ordered GeSe₀.₂₅S₀.₂₅Te₀.₅, two-dimensional crystal
functional: DFT (LDA)
remark: doubtful: it includes the strain energy of another functional's geometry
energy of mixing from Ge2SeTe and Ge2STe as such sheets: -0.859 meV/atom